Simulation summary

crystal, symmetry, method, result
Na2PuTe3, C2/m, r²SCAN+rVV10, Pu 6d orbital occupancy per atom 2.4; Pu 5f orbital occupancy per atom 5.2; centre of gravity of the occupied Pu 5f states with respect to the top of the valence band -1.25 eV; Te 5s orbital occupancy per atom 1.7; centre of gravity of the occupied Te 5s states with respect to the top of the valence band -9.85 eV; Te 5p orbital occupancy per atom 4.6
tetragonal calcium magnesium palladium antimonide Ca₂MgPd₄Sb₃, "P4̄m2, No. 115", r2SCAN meta-GGA, bulk elastic modulus 83 GPa
trigonal Mg₂Ti intermetallic, "P3̄m1, No. 164", r2SCAN meta-GGA, L* 90; color coordinate a* 1; b* value 2; C* 2
monoclinic AgBaAsS₃, "C2/m, No. 12", r²SCAN+rVV10, hole effective mass at 2° from the c axis 1.0 m0; hole effective mass along the b axis 1.4 m0; m_h* (2° from a*) 1.7 m0